First-principles data

compound	symmetry	case	lab value	functional	remark	result
YNbO4	Cmmm, #65	-	-	PBE	-	hole mass (harmonic mean over directions) 2.363 m_e
ZrTiN2O	Cc	-2% biaxial strain in the (001) plane	-	PBE	-	hole mass (harmonic mean over directions) 1.670 m_e; energy relative to the unstrained cell 12.39 meV/atom; mean in-plane stress, positive in tension -8.529 GPa
Sn3N4	I-43d, #220	-	-	GLLB-SC	-	hole mass (harmonic mean over directions) 0.951 m_e
Ba2ZrSnO6	Fm-3m	+2.4% shear strain between [001] and [110]	-	rev-vdW-DF2	doubtful	hole mass (harmonic mean over directions) 1.214 m_e
HfSnS4	P3m1, #156	applied [1-100]–[11-20] shear of +2.25%	-	LDA	-	hole mass (harmonic mean over directions) 0.652 m_e; energy relative to the unstrained cell 1.910 meV/atom; shear stress 1.255 GPa
tetragonal SrTiO3	I4/mcm, #140	-	-	PBEsol	doubtful	hole mass (harmonic mean over directions) 1.510 m_e
ZrGeO4	P4/nbm, #125	-	-	MS2	doubtful	hole mass (harmonic mean over directions) 2.671 m_e
Sr2HfZrO6	P21/c, #14	+1.6% (001) biaxial strain	-	PBE	doubtful	hole mass (harmonic mean over directions) 7.951 m_e
ScTaO4	P-4m2, #115	-	-	PBE	-	hole mass (harmonic mean over directions) 1.305 m_e
ZnSnO3	R32, #155	-3.6% biaxial strain parallel to (0001), zero out-of-plane strain	-	LDA	-	hole mass (harmonic mean over directions) 1.510 m_e
Ba2BiTaO6	R-3, #148	+1.6% (0001) biaxial strain	-	PBE	doubtful	hole mass (harmonic mean over directions) 0.448 m_e
Ba2HfZrO6	Fm-3m, #225	-3% biaxial strain parallel to (001), zero out-of-plane strain	-	PBEsol	doubtful	hole mass (harmonic mean over directions) 1.134 m_e
W2Mo2SSe7	P3m1, #156	-1% (0001) biaxial strain	-	GFN1-xTB (tight binding)	-	hole mass (harmonic mean over directions) 1.319 m_e; energy relative to the unstrained cell 2.173 meV/atom; mean in-plane stress, positive in tension -1.868 GPa
ZnTe	F-43m	-	hole mass = 0.6 m_e (zincblende)	WC	-	hole mass (harmonic mean over directions) 0.161 m_e
InTe	P-6m2, #187	-1.5% (0001) biaxial strain	unstrained InTe (tetragonal, I4/mcm): hole mass = 0.26 m_e	PBE+D3(BJ)	-	hole mass (harmonic mean over directions) 0.138 m_e; energy relative to the unstrained cell 3.592 meV/atom; mean in-plane stress, positive in tension -0.981 GPa
SiCO4	P21	-	-	WC	-	hole mass (harmonic mean over directions) 2.463 m_e
PbZn5Se6	P3m1, #156	-	-	PBE	-	hole mass (harmonic mean over directions) 0.422 m_e
WSeS	-	nanosheet	-	PBE	-	hole mass (harmonic mean over directions) 0.442 m_e
SnGeSe2	Pmn21, #31	+1.6% biaxial strain parallel to (010), zero out-of-plane strain	-	SCAN	-	hole mass (harmonic mean over directions) 0.256 m_e
MgLa2O4	I4/mmm, #139	-	-	LDA (VWN)	-	hole mass (harmonic mean over directions) 1.737 m_e
HgZnS2	Cm, #8	-0.8% (001) biaxial strain	-	PBEsol	-	hole mass (harmonic mean over directions) 0.161 m_e
YAl2BN4	Pm, #6	-	-	PBE	doubtful	hole mass (harmonic mean over directions) 1.111 m_e
GeSb2S4	R3m, #160	-0.5% strain applied along the [0001] axis	-	r²SCAN+rVV10	doubtful: the gap is so narrow that the bands may be inverted	hole mass (harmonic mean over directions) 1.441 m_e
HfZrSe4	-	nanosheet, uniaxial ε = +3% along the shortest lattice translation	-	PBE	-	hole mass (harmonic mean over directions) 0.176 m_e; energy relative to the unstrained cell 7.558 meV/atom; uniaxial stress, positive in tension 1.908 N/m
In4SeS3	P-3m1, #164	+2% (0001) biaxial strain	-	GLLB-SC	-	hole mass (harmonic mean over directions) 0.283 m_e
rock salt LiCl	Fm-3m, #225	+2% biaxial strain parallel to (001), zero out-of-plane strain	-	PBEsol	doubtful	hole mass (harmonic mean over directions) 1.130 m_e
ZrTiO4	Pc, #7	-	-	PBE	doubtful	hole mass (harmonic mean over directions) 2.852 m_e
Zn2SiO4	Fd-3m	-	-	PBEsol	-	hole mass (harmonic mean over directions) 1.109 m_e
AgBiI4	Imma, #74	-	-	r²SCAN	doubtful	hole mass (harmonic mean over directions) 1.208 m_e
NaLiS2	P3m1, #156	-0.75% (0001) biaxial strain	-	PBEsol	-	hole mass (harmonic mean over directions) 1.399 m_e; energy relative to the unstrained cell 0.810 meV/atom; mean in-plane stress, positive in tension -0.673 GPa
sinoite (Si2N2O)	-	-	-	PBEsol	-	hole mass (harmonic mean over directions) 2.328 m_e
otavite (CdCO3)	-	-	-	PBEsol	-	hole mass (harmonic mean over directions) 1.634 m_e